Computed values

| Compound | Symmetry | Case | Functional | Result |
|---|---|---|---|---|
| LaSb5O12 | R-3m | biaxially strained by +1.5% in the (0001) plane | DFT-PBEsol | strain energy 4.381 meV per atom; mean in-plane stress σ∥ (positive = tensile) 3.491 GPa |
| Cd5ZnSSe5 | Cm | +2.4% strain along the [010] axis, no transverse cell relaxation | PET-OMat-S (machine-learned potential) | strain energy 3.597 meV per atom; uniaxial stress (+ tensile, − compressive) 1.680 GPa |
| InGa3SeS3 | P3m1 | biaxially strained by +1.6% in the (0001) plane | optB88-vdW | strain energy 3.906 meV per atom; mean in-plane stress σ∥ (positive = tensile) 1.551 GPa |
| Si3Sn | P-4m2 | -0.8% biaxial strain in the (001) plane | DFT-r2SCAN | strain energy 1.350 meV per atom; mean in-plane stress σ∥ (positive = tensile) -1.169 GPa |
| ScInN2 | P4/mmm | -1.5% uniaxial strain along [100], other dimensions held | DFT-PBEsol | strain energy 3.489 meV per atom; uniaxial stress (+ tensile, − compressive) -6.021 GPa |
| Ba2SrSi6 | P-3m1 | biaxially strained by +0.75% in the (10-10) plane | PET-OMAD-S (machine-learned potential) | strain energy 0.639 meV per atom; mean in-plane stress σ∥ (positive = tensile) 0.578 GPa |
| brookite TiO2 | Pbca | -3% uniaxial strain along [001] | PET-OMAD-S (machine-learned potential) | strain energy 5.938 meV per atom; uniaxial stress (+ tensile, − compressive) -5.940 GPa |
| M'-YTaO4 | P2/c | ε_biax = +2.4% in the (010) plane, all other strains zero | PET-OMAD-S (machine-learned potential) | strain energy 17.63 meV per atom; mean in-plane stress σ∥ (positive = tensile) 9.195 GPa |